Simulation summary

| Compound | Symmetry | Method | Result | experimental value |
|---|---|---|---|---|
| Os3Si5U2 | No. 15 | r2SCAN meta-GGA | largest spin moment within a sphere 2.06 μB; best other order less best altermagnet -7.6 meV per magnetic atom | - |
| orthorhombic CoLa2O4 | - | r2SCAN+U | largest spin moment within a sphere 2.48 μB; mean spin splitting in the top 1 eV of filled states 0.006 eV; mean spin splitting in the bottom 1 eV of empty states 0.006 eV; best other order less best altermagnet -0.1 meV per magnetic atom | ordered moment = 2.9 μB (for Co) |
| YSc2Cu | Pnma | r2SCAN meta-GGA | largest spin moment within a sphere 0.20 μB; mean spin splitting in the top 1 eV of filled states 0.030 eV; mean spin splitting in the bottom 1 eV of empty states 0.028 eV; best other order less best altermagnet 4.1 meV per magnetic atom | - |
| CoMoO3(SeO3)·H2O | P-1 | r2SCAN+U | largest spin moment within a sphere 2.62 μB | - |
| Fe5V4Zn | No. 123 | r2SCAN meta-GGA | largest spin moment within a sphere 2.53 μB | - |
| CrVAsO6 | P42nm | r2SCAN+U | largest spin moment within a sphere 2.35 μB; mean spin splitting in the top 1 eV of filled states 0.030 eV; mean spin splitting in the bottom 1 eV of empty states 0.027 eV; best other order less best altermagnet 7.7 meV per magnetic atom | - |
| CaCu2O4Sr | No. 139 | r2SCAN+U | largest spin moment within a sphere 0.54 μB | - |
| Ca4Fe3MnO10 | No. 14 | r2SCAN+U | largest spin moment within a sphere 3.93 μB; mean spin splitting in the top 1 eV of filled states 0.020 eV; mean spin splitting in the bottom 1 eV of empty states 0.011 eV; best other order less best altermagnet 12 meV per magnetic atom | - |
| InMgMnO4 | No. 91 | r2SCAN+U | largest spin moment within a sphere 3.39 μB; best other order less best altermagnet -2.8 meV per magnetic atom | - |
| Cs2AgMgF6 | P4/mmm | r2SCAN meta-GGA | largest spin moment within a sphere 0.30 μB | - |
| MgCoP4O12 | C2/c | r2SCAN+U | largest spin moment within a sphere 2.63 μB; mean spin splitting in the top 1 eV of filled states 0.010 eV; mean spin splitting in the bottom 1 eV of empty states 0.005 eV; best other order less best altermagnet 0.0 meV per magnetic atom | - |
| Ag2Cl8RuSr | No. 2 | r2SCAN+rVV10 | largest spin moment within a sphere 1.15 μB | - |
| CoFeSe4 | No. 10 | r2SCAN+rVV10 | largest spin moment within a sphere 2.42 μB | - |
| FeNZr3 | No. 63 | r2SCAN meta-GGA | largest spin moment within a sphere 2.08 μB | - |
| Br5FRb2Tc | No. 107 | r2SCAN+rVV10 | largest spin moment within a sphere 1.62 μB | - |
| Ni2Rh3V3 | No. 47 | r2SCAN meta-GGA | largest spin moment within a sphere 0.60 μB | - |